DFT results

Compound, Symmetry, Case, Functional, Remark, Mass-weighted displacement ΔQ between the charge states (+2/+1) [amu^½ Å], Largest displacement of an atom between the charge states (+2/+1) [Å]
4H-SiC, P63mc, "Mg on Si's site next to interstitial C, on the quasi-cubic site of Si, net spin 0 μB at charge +2 and 1 μB at charge +1, in a metastable form at charge +2", HISS, it has rearranged away from the named sites; the same atoms are lower as another defect, 1.06, 0.12
diamond cubic Si, Fd-3m, "Bi on Si's site next to interstitial Si, net spin 1 μB at charge +2 and 0 μB at charge +1, in a metastable form at charge +1", HSE, one charge is never the lowest (negative U); it has rearranged away from the named sites; the pair isn't bound at some charges, 2.68, 0.46